PBEsol ΔSCF on r2SCAN+rVV10 geometries gives a surface W atom (bonded to 10 W, and to C and Al of the adsorbate; 0.1 Å above the adsorbate-free surface's top heavy atom; one of 2 alike) beside intact adsorbed AlMe3 on bare W(110) (coverage 0.88 per nm²) (remark: its lab check passed, but had no case like this; at best metastable, as a reacted form is lower) a core-level W 4f7/2 binding energy (from the Fermi level, calibrated to one measured line) of 31.25 eV and a core-level W 4f7/2 binding-energy shift (relative to the substrate's own line) of -0.14 eV.